Calculated properties

NaAgO2 [C2/c, No. 15] was studied in GGA-PBEsol, where its calculated E_gap equals 1.2 eV. Within LDA, TiRu2MoN4 [P3m1, No. 156] is found to have a calculated E_gap of 0.0 eV.